DFT results

hybrid DFT (HSE06) gives a neutral Al-on-Ag antisite in BaAgAlGe2 (I-4m2) (25-atom cell, from the pure elements) (remark: doubtful: it includes the strain energy of another functional's geometry) a formation enthalpy of 0.20 eV.
MACE-MPA-0 (machine-learned potential) gives a neutral selenium vacancy defect (next to 2 Sb and 1 Sc) in a sheet of SbScSe2Te (30-atom cell, from the pure elements) a formation enthalpy of 2.00 eV.
PET-OMAD-S (machine-learned potential) predicts that neutral gallium on the aluminum site in Al2Ga3Sr3 (P21/m) (32-atom cell, from the pure elements) has a formation enthalpy of -0.33 eV.
DFT (PBEsol) predicts that neutral oxygen at an interstitial site in Al2S4Sr (Cccm) (28-atom cell, from the pure elements) has a formation enthalpy of -1.08 eV.
r2SCAN+rVV10 gives a neutral C interstitial in YScB4 (P6/mmm) (24-atom cell, from the pure elements) a formation enthalpy of 2.29 eV.
DFT (r2SCAN) predicts that a neutral N interstitial in Ba8Sb5Te (I-4) (28-atom cell, from the pure elements) has a formation enthalpy of 1.27 eV.
r2SCAN-L gives a neutral polonium interstitial in NiAs-type NiPo (32-atom cell, Ni-rich) (remark: doubtful: it includes the strain energy of another functional's geometry) a formation enthalpy of 4.30 eV.
r2SCAN+rVV10 gives a neutral oxygen vacancy defect (site 3 of 6) in O9Pb3SnTi2 (Pmm2) (30-atom cell, from the pure elements) (remark: doubtful: it includes the strain energy of another functional's geometry) a formation enthalpy of 5.55 eV.
hybrid DFT (HSE06) gives neutral zinc on the gold site (14-fold site) in Au6CaZn6 (P6/mmm) (39-atom cell, from the pure elements) (remark: doubtful: it includes the strain energy of another functional's geometry) a formation enthalpy of 0.34 eV.
DFT (PBEsol) predicts that a neutral tungsten vacancy defect (site 1 of 2) in Mo4TaW3 (Pmmm) (32-atom cell, from the pure elements) has a formation enthalpy of 3.81 eV.
PET-OMat-S (machine-learned potential) gives neutral lanthanum on the copper site (4-fold site) in Cu7LaO12 (Im-3) (40-atom cell, from the pure elements) a formation enthalpy of -5.51 eV.
DFT (r2SCAN) gives a neutral magnesium vacancy defect (site 6 of 7) in Mg7O8Zn (Cm) (32-atom cell, from the pure elements) a formation enthalpy of 8.91 eV.
DFT (PBEsol) gives a neutral Pt vacancy in SrPtGa6 (P4/mmm) (32-atom cell, from the pure elements) a formation enthalpy of 2.69 eV.
DFT (r2SCAN) gives a neutral calcium vacancy defect in AgCa3S8Y3 (R-3m) (30-atom cell, from the pure elements) a formation enthalpy of 4.65 eV.
PET-OMat-S+D3(BJ) (machine-learned potential) predicts that a neutral indium vacancy defect (site 3 of 3) in In5P3Sb2 (C2) (40-atom cell, from the pure elements) has a formation enthalpy of 2.94 eV.
r2SCAN+D4 gives a neutral Al vacancy (site 2 of 2) in In2GaAlP4 (Pm) (32-atom cell, from the pure elements) (remark: doubtful: the cell, or its vacuum, may be too small for this result) a formation enthalpy of 4.23 eV.
DFT (PBEsol) predicts that a neutral molybdenum vacancy defect (next to 7 Nb and 1 Ti) in Mo6Nb5Ti (Immm) (24-atom cell, from the pure elements) has a formation enthalpy of 2.99 eV.
rVV10 predicts that a neutral sulfur vacancy defect (next to 2 Ta and 1 W) in S4TaW (Pmmn) (24-atom cell, from the pure elements) has a formation enthalpy of 3.15 eV.
MS2 predicts that a neutral arsenic vacancy defect (site 3 of 5) in AlAs5Ga4 (Cm) (30-atom cell, from the pure elements) (remark: doubtful: it includes the strain energy of another functional's geometry) has a formation enthalpy of 3.61 eV.
hybrid DFT (HSE06) gives a neutral molybdenum vacancy defect in MoTaW2 (P4mm) (32-atom cell, from the pure elements) (remark: doubtful: it includes the strain energy of another functional's geometry) a formation enthalpy of 4.47 eV.
hybrid DFT (HSE06) gives a neutral Au vacancy (14-fold site) in Mg2Au4CuSn (R-3m) (32-atom cell, from the pure elements) (remark: doubtful: it includes the strain energy of another functional's geometry) a formation enthalpy of 0.35 eV.
DFT (r2SCAN) gives neutral helium at an interstitial site in CuLuO2 (P63/mmc) (32-atom cell, from the pure elements) a formation enthalpy of 0.69 eV.
hybrid DFT (HSE06) predicts that a neutral Al-on-Ru antisite in RuCuAl4 (I4/mmm) (24-atom cell, from the pure elements) (remark: doubtful: it includes the strain energy of another functional's geometry) has a formation enthalpy of 3.08 eV.
SCAN predicts that neutral hydrogen at an interstitial site in Al6BaPt (P4/mmm) (32-atom cell, from the pure elements) (remark: doubtful: it includes the strain energy of another functional's geometry) has a formation enthalpy of 0.03 eV.
r2SCAN+SOC gives a neutral lutetium interstitial in Ge6Lu4Rh7 (Im-3m) (34-atom cell, from the pure elements) (remark: doubtful: it includes the strain energy of another functional's geometry) a formation enthalpy of 4.03 eV.
DFT (PBEsol) gives a neutral aluminum vacancy defect in AlAu3Y4 (Pmm2) (32-atom cell, from the pure elements) a formation enthalpy of 1.31 eV.
r2SCAN+SOC gives a neutral barium vacancy defect in Ba6Ga5O (R-3c) (24-atom cell, from the pure elements) (remark: doubtful: it includes the strain energy of another functional's geometry) a formation enthalpy of 1.21 eV.
PET-OMat-S (machine-learned potential) predicts that neutral antimony on the indium site in Au2InSb (P-6m2) (32-atom cell, from the pure elements) has a formation enthalpy of 0.48 eV.
DFT (PBEsol) predicts that neutral yttrium on the magnesium site in AuCuMg3PdY3 (P3) (27-atom cell, from the pure elements) has a formation enthalpy of 0.54 eV.
DFT (r2SCAN) predicts that a neutral antimony vacancy defect (site 1 of 2) in SSb3Y4 (Cmmm) (32-atom cell, from the pure elements) has a formation enthalpy of 3.68 eV.
PET-MAD-S 1.6 (machine-learned potential) predicts that a neutral silicon vacancy defect (site 3 of 3) in GeSiSn2 (Cm) (24-atom cell, from the pure elements) has a formation enthalpy of 1.90 eV.
mBEEF gives a neutral lithium interstitial in Bi2CdLi2Mg (P-4m2) (24-atom cell, from the pure elements) (remark: doubtful: it includes the strain energy of another functional's geometry) a formation enthalpy of -0.15 eV.